Calculated properties

Formula, Space group, Case, Functional, Remark, Result
Mn₂CoGa, "F-43m, no. 216", (111) plane strained biaxially by +2.4%, PBEsol+DMFT, -, maximum PM-phase persistent d-shell moment 3.395 Bohr magnetons; maximum instantaneous local moment of a d shell 3.591 Bohr magnetons
Ti₅Zn, "P4/mmm, no. 123", -, DFT (PBEsol), without LO-TO splitting, highest-frequency Γ mode without LO–TO splitting 248 cm⁻¹
La3CuSnSe7, P63, -4.5% uniaxial strain along [11-20], DFT (PBEsol), -, lowest optical phonon frequency at Γ (imaginary shown as negative) 29.27 cm⁻¹
Cd₄SnTe₅, "I4/mmm, no. 139", -, r2SCAN meta-GGA, without LO-TO splitting, highest-frequency Γ mode without LO–TO splitting 124 cm⁻¹